Computed values

* tantalum vanadium carbide (Ta2V2C3) (C2/m, no. 12), (001) slab, 5.0 Å slab: r2SCAN electronic DOS in a window of about ±0.2 eV centered on the Fermi energy 0.497 states/eV per atom
* In4GeS3 (Pmmn), (100) surface, 5.5 Å film: HSE06 (remark: doubtful: this k-mesh is coarse for a metal) ionisation energy 4.93 eV
* titanium selenide (Ti2Se3) (R-3c, no. 167), (10-11) slab, 5.2 Å slab: r2SCAN conduction band minimum below the vacuum level 4.72 eV
* intermetallic Mg6Ga5Al (Immm, no. 71), neutral Mg vacancy defect (next to 2 Al, 6 Ga and 4 Mg), 36 atoms/cell: HSE06 electronic DOS in a window of about ±0.4 eV centered on the Fermi energy 0.315 states/eV per atom
* (100) intermetallic V4WRu surface (Cmmm, no. 65), 6.3 Å slab: r2SCAN surface energy γ 3.19 J/m2
* calcium lead iodide (Ca2PbI6) (R-3m, no. 166): OFR2 computed max. energy gap near EF 2.730 eV, computed gap between the highest occupied and lowest unoccupied levels 2.730 eV
* Rb3SbF6 (R3, no. 146): HISS computed max. energy gap near EF 6.481 eV, computed gap between the highest occupied and lowest unoccupied levels 6.481 eV
* titanium arsenide (Ti5As3) (P6_3/mcm, no. 193), neutral As vacancy defect, 32 atoms/cell: r2SCAN average displacement of first-nearest-neighbor atoms away from the defect site -0.072 angstrom, maximum displacement of a host atom from its unrelaxed position 0.282 angstrom
* barium copper silicide (Ba3Cu2Si4) (C2/m, no. 12), (001) slab, 8.7 Å slab: HSE06 computed band-gap energy 0.00 eV
* ordered TaW0.5Mo0.5C2 (P3m1, no. 156), Nb on the Ta site (site 1 of 2), 1/8 substitution: HSE06 electronic DOS in a window of about ±0.4 eV centered on the Fermi energy 0.363 states/eV per atom
* PdPt3P2Te6 (C2/m): HSE06 electronic DOS in a window of about ±0.4 eV centered on the Fermi energy 0.264 states/eV per atom
* magnesium lanthanum iridium germanide (MgLaIrGe2) (I-4m2, no. 119), (100) slab, 10.4 Å slab: optB86b-vdW (remark: doubtful: it includes the strain energy of another functional's geometry) surface energy γ 1.46 J/m2
* intermetallic Ta2Re2W3 (Cm, no. 8): vdW-DF-cx electronic DOS in a window of about ±0.4 eV centered on the Fermi energy 0.526 states/eV per atom
* intermetallic Rh3Cu4 (I4/mmm, no. 139): r2SCAN+SOC electronic DOS in a window of about ±0.2 eV centered on the Fermi energy 0.928 states/eV per atom
* zirconium titanium vanadium carbide (Zr2TiVC4) (R3m, no. 160): HSE06 computed band-gap energy 0.00 eV
* intermetallic Y6GaSn2 (P-62m, no. 189), neutral Sn vacancy defect, 27 atoms per supercell, pure elements as reference: SevenNet-0 (machine-learned potential) formation energy 2.57 eV